First-principles data

We ran r2SCAN+U on columbite-type manganese(II) tantalate and found that its ΔE_f is -3.0 eV per atom.
We ran r2SCAN+rVV10 on Cl6 Cs3 Rh1 (No. 12) and found that its energy above the ground-state hull is 37 meV atom⁻¹, its E_coh is 3.40 eV per atom and its D_calc is 3.62 g/cm^3.
When Y5Al2Ge (I4/mcm) is calculated with r2SCAN meta-GGA, the volume magnetization μ_0M is 0.029 T and the spin polarisation P(E_F) is 3 %.
We ran HSE06 hybrid DFT on Br2 Cl2 Pa1 (No. 65) and found that its calculated energy gap is 2.8 eV.
We ran r2SCAN meta-GGA on TaVRu (I4mm) and found that its average QTAIM charge of Ta is 0.54 e, its average QTAIM charge of V is 0.71 e and its average QTAIM charge of Ru is -1.25 e.
When TlCdCl3 (thallium cadmium trichloride) (No. 62) is calculated with r2SCAN+rVV10, the hydrostatic pressure coefficient of the energy gap is -41.6 meV/GPa, the calculated band gap volume deformation potential is 1.23 eV, the calculated hydrostatic deformation potential of the lowest direct gap (dE/d ln V) is 2.41 eV and the bulk modulus −V(∂P/∂V) is 29.6 GPa.
We ran r2SCAN meta-GGA on Mn3Pd4Ga (I4/mmm) and found that its d(log moment)/d(log volume) is 0.34 and its bulk modulus −V(∂P/∂V) is 145 GPa.
When Sc5ZrAg4 (P4/mmm) is calculated with r2SCAN meta-GGA, the interband contribution to ε_2 at 0.5 eV is 67, the interband contribution to ε_2 at 0.75 eV is 47, the interband contribution to ε_2 at 1 eV is 25, the interband contribution to ε_2 at 1.25 eV is 16, the interband contribution to ε_2 at 1.5 eV is 12 and the interband contribution to ε_2 at 2 eV is 9.5.
We ran r2SCAN meta-GGA on Au1 Ni1 Sn2 (No. 59) and found that its closest Ni–Sn contact distance is 2.59 angstrom and its closest Ni–Au contact distance is 2.71 angstrom.
We ran r2SCAN meta-GGA on La1 N2 Zr1 (No. 166) (remark: metallic, and in good metals electrons carry most of the heat) and found that its electronic thermal conductivity from the Wiedemann–Franz law at room temperature is 35 W/(m K), its B/G ratio is 1.61, its longitudinal sound velocity v_L is 6.87 km/s, its shear sound velocity is 4.00 km/s, its mean acoustic wave velocity is 4.44 km/s, its T_D is 541 K and its κ_ph,min is 1.4 W/(m K).
We ran r2SCAN meta-GGA on Ca1 Mg2 Rh1 (No. 62) and found that its calcium electric field gradient (V_zz) is 3.11 ×10²¹ V/m², its asymmetry parameter η of the Ca EFG tensor is 0.91, its Ca quadrupolar coupling constant C_Q (absolute value) is 3.07 MHz, its highest nuclear quadrupole resonance frequency of calcium is 0.600 MHz, its magnesium electric field gradient (V_zz) is 2.02 ×10²¹ V/m² and its asymmetry parameter η of the Mg EFG tensor is 0.76.
We ran r2SCAN meta-GGA on Na5HfAs3 (P21/c) and found that its hafnium electric field gradient (V_zz) is 16.6 ×10²¹ V/m², its asymmetry parameter η of the Hf EFG tensor is 0.12, its Hf quadrupolar coupling constant C_Q (absolute value) is 1351 MHz and its highest nuclear quadrupole resonance frequency of hafnium is 289 MHz.